crystal, symmetry, system, theory, remark, ionization potential [eV], lab value
CsKNa2Te2, P-3m1, "(10-10) surface, 13.9 Å film", DFT-PBEsol, -, 4.05, -
monoclinic Br6 Ca2 Pb1, "C2/m, #12", "two-dimensional crystal, 2L", HSE06+D3, -, 7.65, -
tetragonal LaVO₄ (lanthanum vanadate), "I4₁/a, #88", "(0 0 1) facet, 11.9 Å thick film", DFT-PBEsol, -, 6.82, -
orthorhombic HgS (mercury sulfide), "Pmn2₁, #31", "(1 0 0) facet, 9.6 Å thick film", HSEsol, -, 6.00, HgS (phase not stated): ionisation energy = 5.9 eV (photoelectric threshold)
monoclinic InNbO₄ (indium niobate), "C2/m, #12", "(0 0 1) facet, 13.3 Å thick film", DFT-r2SCAN, -, 8.55, -
(0 1 0) monoclinic O6 Pb1 Sn1 Sr2 surface, "P2₁/c, #14", 8.8 Å thick film, DFT-r2SCAN, -, 6.22, -
(0 0 1) monoclinic Cs1 Se3 Te1 surface, "P2₁/c, #14", 13.1 Å thick film, DFT-r2SCAN, -, 3.94, -
Bi1 C1 O3, -, two-dimensional crystal, DFT-PBEsol, -, 5.44, -
triclinic Br2 Co1 O3 Sb2, "P1̄, #2", "two-dimensional crystal, 1 ML", rVV10, not the ground state, 5.47, -
monoclinic Pt2 Se3 Te1, "C2/m, #12", "two-dimensional crystal, 2L", rVV10, -, 4.86, -
(0 1 0) orthorhombic Cd3 S2 Se2 Zn1 surface, "Amm2, #38", 10.5 Å thick film, DFT-r2SCAN, -, 5.29, -
BaPo, Fm-3m, "(110) surface, 7.5 Å film", DFT-HSE06, -, 3.86, -
(1 1 0) tetragonal Li4 O5 U1 surface, "I4/m, #87", 4.7 Å thick film, TASK, -, 5.21, -
Ge3N4, -, "(0001) film, about 8 Å thick, with P for the outermost N", HSEsol, -, 6.61, -
monoclinic B1 Bi1 Ca1 S4, "C2/m, #12", "two-dimensional crystal, 1 ML", rVV10, -, 6.16, -
HoOF, R-3m, "(10-11) surface, 6.4 Å film", DFT-PBEsol, -, 5.83, -